Calculations on InSbSeTe2 (space group C2/m) with HSE06+D3(BJ) yield an E<sub>form</sub> of -0.33 eV atom⁻¹.

With DFT (LDA), we obtain for Ca<sub>2</sub>AgInSe<sub>4</sub> (space group I-42m) an E<sub>form</sub> of -1.02 eV atom⁻¹.

Calculations on ordered Mg<sub>0.5</sub>Hg<sub>0.5</sub>Se (space group Cm) with r²SCAN+rVV10 (remark: doubtful: it includes the strain energy of another functional's geometry) yield an E<sub>form</sub> of -0.82 eV atom⁻¹.

Calculations on SrSn3Se4 (space group Cmmm) with DFT-r2SCAN yield an E<sub>form</sub> of -0.87 eV atom⁻¹.

Calculations on ZnAl<sub>2</sub>SiO<sub>6</sub> (space group R3) with DFT-r2SCAN yield an E<sub>form</sub> of -2.82 eV atom⁻¹.

Calculations on AuZn5 (space group P-62m) with PET-OMat-S (machine-learned potential) yield an E<sub>form</sub> of -0.11 eV atom⁻¹.

With optB88-vdW, we obtain for Ti<sub>2</sub>Cu<sub>3</sub>Ag (space group P-6m2) an E<sub>form</sub> of -0.04 eV atom⁻¹.

Calculations on Ta<sub>2</sub>IrCo<sub>3</sub> (space group R-3m) with PET-OMat-S (machine-learned potential) yield an E<sub>form</sub> of -0.30 eV atom⁻¹.